First-principles data

Ca2Pt7AlAs3 (I-4m2) was studied in r²SCAN, where its mean Bader basin volume V_Bader of Ca equals 12.9 Å3, its mean Bader basin volume V_Bader of Pt equals 21.2 Å3, its mean Bader basin volume V_Bader of Al equals 5.7 Å3 and its mean Bader basin volume V_Bader of As equals 17.6 Å3.